Simulation summary

Al(CH3)F* on Pt(111); r²SCAN+rVV10//rev-vdW-DF2 (remark: the same calculation in rev-vdW-DF2 missed its lab check; a bond is so stretched that an adsorbate may be little more than its pieces; some starts fell apart, so it may be short-lived); formation energy (reference phases: Al(s), CH4(g), HF(g), H2(g)): -3.45 eV
Al(CH3CH(CH2)CH3)Cl on the Al-terminated NiAl(100) surface; optB88-vdW//rev-vdW-DF2 (remark: the same calculation in rev-vdW-DF2 missed its lab check); formation energy (reference phases: Al(s), CH4(g), HCl(g), H2(g)): -0.51 eV
atomic Ni adsorbed on Si-terminated NiSi2(111) precovered with 10.4 Si per nm², 1.15 nm² cell; r²SCAN+rVV10//rev-vdW-DF2 (remark: the same calculation in rev-vdW-DF2 missed its lab check on clean surfaces); formation energy relative to Ni(s): -0.04 eV; adsorption energy relative to that on the clean surface (positive = destabilized): 0.24 eV
H interstitial near the amorphous La2O3/amorphous HfO2 interface, 1.2 Å into the amorphous La2O3 from interface 1, bonded to 1 O at charge +1, bonded to 3 La at charge -1, Fermi level at the VBM of amorphous La2O3, against H2 molecules; HISS (remark: one site in one model; includes a wider rearrangement of the stack; the H stays a proton, with its electrons on the stack's own atoms; not converged with the cell's size; not checked against measurements); ΔEf, charge state 0: 0.89 eV
MoCl2/Mo3Si(110) (Si-terminated, Si precoverage 17.7 nm⁻²), 1.35 nm² cell; rev-vdW-DF2 (remark: this method missed its lab check on clean surfaces; the surface itself rearranges; an adsorbed state may be short-lived; the search may have missed a lower arrangement of the layer); E_form (ref. Mo(s), HCl(g), H2(g)): -2.10 eV; adsorption energy relative to that on the clean surface (positive = destabilized): -0.03 eV
N vacancy close to the GaN(1-100)/SiO2 interface, 1.7 Å into the GaN from interface 1, at a site bonded to 4 Ga, Fermi level at the VBM of GaN, against N2 molecules; HSE06 (remark: one site in one model; the defect moves or rebonds away from this site; not checked against measurements); ΔEf, charge state +1: -0.39 eV
O vacancy near the interface of a nitrided SiO2 film on Si(110), 3.4 Å into the amorphous SiO2 from interface 1, at a site bonded to 2 Si, Fermi level at the VBM of Si, against O2 molecules; r2SCAN (remark: one site in one model; not checked against measurements); ΔEf, charge state +2: 7.73 eV; ΔEf, charge state +1: 7.44 eV; ΔEf, charge state 0: 5.66 eV
N occupying the oxygen site in a-InGaZnO4, at an O site originally bonded to Ga at 1.88 Å, Ga at 1.96 Å, Zn at 2.08 Å, In at 2.28 Å, Fermi level at the conduction band minimum, against ½N2 and ½O2; DD-PBE0 (remark: a learned potential made the glass; not checked against measurements, and a related check on crystals missed; one site in one model; includes a lasting rearrangement of the glass); ΔEf (charge +1): 5.61 eV